DFT results

* magnesium tetraphosphide (MgP4) in P21/c: r2SCAN+rVV10 formation enthalpy -0.40 eV per atom
* SrCa2In6O12 in P-6: DFT-HSE06 formation enthalpy -2.01 eV per atom
* Al4GeO8 in C2/m: DFT-r2SCAN formation enthalpy -2.96 eV per atom
* Ti3VMo in C2/m: DFT-r2SCAN formation enthalpy -0.04 eV per atom
* Tb3GaS2 in Immm: DFT-HSE06 formation enthalpy -1.72 eV per atom
* Ta24W7Pt in Fm-3m: DFT-r2SCAN formation enthalpy -0.09 eV per atom
* ordered Mg0.8Zn0.2Se in Cmc21: DFT-HSE06 formation enthalpy -1.30 eV per atom
* PbSb2O6-type calcium metaantimonate in P-31m: r2SCAN+rVV10 formation enthalpy -2.13 eV per atom
* Ni20B8Cl in P-1, no spin: DFT-r2SCAN formation enthalpy -0.13 eV per atom
* Cs3In2Bi2 in Immm: r2SCAN+rVV10 formation enthalpy -0.46 eV per atom
* SrLaAl in P63/mmc: DFT-r2SCAN formation enthalpy -0.24 eV per atom
* ordered Ga1.5Al0.5O3 in Cm: DFT-HSE06 formation enthalpy -2.25 eV per atom
* rhombohedral bismuth(III) selenide in R-3m, spin-paired calculation: r2SCAN+D4 formation enthalpy -0.44 eV per atom [experiment: Bi2Se3 (R-3m): formation enthalpy -33.45 kcal/mol (298 K, thermochemical measurement)]
* ErRhP in Pnma: DFT-r2SCAN formation enthalpy -1.39 eV per atom
* ZrTi5N6 in C2/m: DFT-r2SCAN formation enthalpy -1.91 eV per atom
* LiAu5Zn2 in Pbam: DFT-r2SCAN formation enthalpy -0.28 eV per atom
* MgBe2N2 in P-3m1: DFT-HSE06 formation enthalpy -1.13 eV per atom
* WRh7 in Cmmm: DFT-r2SCAN formation enthalpy -0.17 eV per atom
* half-Heusler TiRhSn: DFT-PBEsol formation enthalpy -0.56 eV per atom
* TbNiZn in P-62m: DFT-r2SCAN formation enthalpy -0.45 eV per atom
* AuIn32As7P24 in Cmm2: r2SCAN+rVV10 formation enthalpy -0.32 eV per atom
* Zr4V4Ni3Ru in Amm2: DFT-r2SCAN formation enthalpy -0.30 eV per atom
* KPt2In2 in I4/mmm: r2SCAN+rVV10 formation enthalpy -0.42 eV per atom
* KLaGeS4 in P21: DFT-r2SCAN formation enthalpy -1.52 eV per atom
* ScCoGa4 in Cmcm: DFT-r2SCAN formation enthalpy -0.40 eV per atom
* Ca3Mn2O7 in I4/mmm: DFT-r2SCAN formation enthalpy -2.72 eV per atom
* Sr6NbO8 in Fm-3m: DFT-r2SCAN formation enthalpy -2.96 eV per atom
* minrecordite CaZn(CO3)2: DFT-r2SCAN formation enthalpy -2.00 eV per atom
* Mo2BC in Cmcm: DFT-r2SCAN formation enthalpy -0.28 eV per atom
* lithium cadmium vanadate (LiCdVO4) in Cmcm: r2SCAN+U formation enthalpy -2.18 eV per atom
* AgZnGaSe3 in Cm: HSE06+D3 formation enthalpy -0.61 eV per atom
* LiTi2Ir3 in P-3m1: DFT-r2SCAN formation enthalpy -0.87 eV per atom